First-principles data

| formula | symmetry | theory | remark | result |
|---|---|---|---|---|
| B4 Mg1 Tc1 | Pmmm | DFT-r2SCAN | the magnetic order is undecided | largest atomic moment 0.37 μB; magnetisation 0.10 T; size of the spin polarisation at Fermi level 37 %; lead of parallel spins over the best other order -1 meV per magnetic atom |
| Mg$_{5}$TaO$_{3}$N$_{3}$ | Cm | DFT-HSE06 | - | calculated band gap 2.13 eV |
| Tl2InI3 | Cmmm | DFT-HSE06 | - | calculated least direct gap 1.61 eV |
| Mg$_{2}$ZnBN$_{3}$ | P$\bar{6}$m2 | an independent-particle absorption spectrum (r2SCAN+rVV10, shifted to HSE06's gap) | - | birefringence at 589 nm 0.144; refractive index at 589 nm 2.22; calculated height of the onset of absorption above the band gap 0.03 eV |
| Hg$_{2}$CdBr$_{6}$ | C222 | r2SCAN+rVV10 | - | net moment 0.00 μB/atom |
| KLaSe2 | P63/mmc | DD-r2SCANH with spin-orbit coupling | - | excess of the least direct gap over the band gap by DD-r2SCANH 0.33 eV |
| MgCdSi$_{2}$As$_{4}$ | P222$_{1}$ | r2SCAN+rVV10 | - | static permittivity 12.1 |
| RbPbBr3 | R-3 | r2SCAN+rVV10 | - | change of the mean refractive index with pressure 52.92 10⁻³ per GPa; largest acousto-optic figure of merit for longitudinal sound 117.1 10⁻¹⁵ s³/kg; largest Brillouin figure n⁷p²/ρv 822.8 10⁻⁹ m² s/kg |